Simulation summary

Formula & Symmetry & Theory & Mean atomic volume [Å³/atom] \\
\hline
SrEuSeTe & R3m, no. 160 & DFT-PBE & 33 \\